HSE06+D3(BJ) gives C5H7N11O6 [P-1] (at 1 GPa) (remark: doubtful: the cell isn't fully relaxed) a calculated band gap of 3.11 eV.
DFT-PBEsol predicts that LaTiAl2O6 [P-3m1] has a ρ_calc of 4.859 g/cc, an average nearest-neighbor distance ⟨dNN⟩ of 1.924 Å, a lattice parameter a of 3.411 Å, a c-axis length of 11.42 Å and a ⟨d⟩ from the Ti site to its 6 NNs of 2.137 Å.
DFT (LDA) gives KYZnCl6 [P312] (remark: doubtful: it includes the strain energy of another functional's geometry) an enthalpy of formation of -2.02 eV/atom.
DFT (r2SCAN) gives Ru8Ge [No. 139] an enthalpy of formation of 0.06 eV/atom.
DFT-PBEsol gives Au3Cd4 [No. 139] a V/N of 18.8 Å³ per atom.
DFT-PBEsol predicts that CoPt2Ni5 [No. 139] (-0.75% uniaxial strain along [001]) has a V/N of 11.7 Å³ per atom.
DFT-PBEsol predicts that ordered Sn0.75Ge0.25 [No. 122] has a V/N of 24.8 Å³ per atom.
hybrid DFT (HSE06) gives YSb (yttrium antimonide) [No. 221] (on the lattice of LaSb) a density of electronic states g(E) within roughly 0.2 eV on either side of the Fermi level of 0.420 states/eV per atom.
hybrid DFT (HSE06) gives CsSrBi [No. 129] an enthalpy of formation of -0.83 eV/atom.
hybrid DFT (HSE06) predicts that URhGa5 [No. 123] has a V/N of 17.8 Å³ per atom.
DFT-PBEsol gives MnAgGa2 [P4/mmm] (remark: without LO-TO splitting) a top zone-centre optical mode of 257 cm-1.
vdW-DF3-opt1 gives In3GaAs4 [Amm2] (+4.5% biaxial strain in the (001) plane) a V/N of 29.9 Å³ per atom.
HSE12 predicts that Sr4Zr4O11 [No. 38] has a calculated lowest direct band-gap energy E_dir of 1.524 eV.
vdW-DF-C09 gives AgCd2InSe4 [No. 8] a V/N of 28.1 Å³ per atom.
SCAN+rVV10 predicts that Ti4TaAl5 [P4/mmm] (+0.8% biaxial strain in the (001) plane) has a density of electronic states g(E) within roughly 0.2 eV on either side of the Fermi level of 0.709 states/eV per atom.
HSE06+D3(BJ) predicts that P [R-3m] has an effective mass of electrons of 0.42 m₀. When P (black phosphorus, Cmce) is measured, the electron mass is 0.362 m_e (single crystal, cyclotron mass, field perpendicular to ab plane, 1.3-3.2 meV, cyclotron resonance).
PBE0 predicts that Pb4MgS2Se3 [No. 166] has a calculated lowest direct band-gap energy E_dir of 1.468 eV.
DFT (r2SCAN) gives W3VMn8 [No. 156] (-1.2% biaxial strain in the (0001) plane) a V/N of 11.8 Å³ per atom.
DFT (LDA) predicts that Be2Zn2STe3 [No. 160] has a hole effective mass mh* harmonically averaged over directions of 0.278 m₀.
HSE03 gives Ca4Cu8PbGeAs6 [No. 121] a density of electronic states g(E) within roughly 0.4 eV on either side of the Fermi level of 0.230 states/eV per atom.
DFT-PBEsol gives Hf3VO8 [No. 166] an enthalpy of formation of -3.23 eV/atom.
PET-OMat-S (machine-learned potential) predicts that Cd2GeSiAs4 [P1] has a modulus of rigidity (Hill average) of 20.78 GPa, a Young's modulus E in the Hill approximation of 54.82 GPa, a Hill-averaged Poisson ratio of 0.319, a polycrystalline longitudinal sound velocity of 3.963 km s⁻¹, a polycrystalline shear wave velocity of 2.044 km s⁻¹ and a Debye temperature derived from elastic moduli of 229.7 K.
hybrid DFT (HSE06) predicts that Sr3MnN3 [P63/m] has a net magnetization of 0.29 μB/atom.
DFT-PBEsol predicts that W2RuPt [No. 47] has a calculated band gap of 0.00 eV.
TASK predicts that SiSn [P3m1] has a calculated lowest direct band-gap energy E_dir of 0.990 eV.
DFT (LDA) predicts that Ir4Mn [No. 12] (at 8 GPa) has a density of electronic states g(E) within roughly 0.4 eV on either side of the Fermi level of 0.938 states/eV per atom and a largest atomic spin magnetic moment of 1.704 Bohr magnetons.
SevenNet-l3i5 (machine-learned potential) gives ordered ScAs0.5Sb0.5 [No. 166] an elastic stiffness c44 of 41.06 GPa, a Hill-averaged Poisson ratio of 0.315, a polycrystalline longitudinal sound velocity of 4.670 km s⁻¹, a polycrystalline shear wave velocity of 2.425 km s⁻¹ and a Debye temperature derived from elastic moduli of 284.3 K.
hybrid DFT (HSE06) gives Rb3K2LiAs2 [R-3m] an enthalpy of formation of -0.40 eV/atom.
PET-OMat-S+D3(BJ) (machine-learned potential) predicts that C12H18Cd2Cl4N6Se2 [P-1] has a lowest zone-centre optic mode frequency (negative when imaginary) of -46.02 cm-1.
DFT (r2SCAN) predicts that C6H8As2 [P21/c] (at 2 GPa) has a hole effective mass mh* harmonically averaged over directions of 0.369 m₀.
DFT-PBEsol predicts that CoPb2 [Fddd] has an enthalpy of formation of 0.27 eV/atom.
DFT-PBEsol predicts that ordered ZnS0.25Te0.75 [No. 156] has a calculated band gap of 0.39 eV.